formula; symmetry; system; method; computed band gap [eV]
Al4Ni5Ru; P3m1, no. 156; on the lattice of RuCo4Ni5; DFT (PBEsol); 0.00
Au5Cu5Sn2; P2, no. 3; at 10 GPa; HSE06 hybrid DFT; 0.00